Computed values

| Formula | System | Theory | Remark | Infrared intensity I⊥ (per cell, field perpendicular to the surface plane) [km/mol] |
|---|---|---|---|---|
| otherwise H-terminated Si(110) | band of the bend of SiH bonded to Ge and two Si (2 modes per cell) at the reacting site before the step GeH3* → GeH* + H2(g) (at two bonded surface atoms (Ge-GeH3 and Ge-H)), lateral cell size 1.3 nm² | r²SCAN+rVV10 | not checked against measurements; this method's intensities are noisy on Si and Ge, and weak ones by twofold or more | 0.7 |